Computed values

- Li<sub>4</sub>CrO<sub>5</sub> (space group C2/c): r²SCAN shear modulus μ 40 GPa, elastic modulus 104 GPa
- Sr<sub>8</sub>LuMn<sub>15</sub>Sb<sub>16</sub> (space group Cm): r2SCAN+rVV10 shear modulus μ 26 GPa, elastic modulus 67 GPa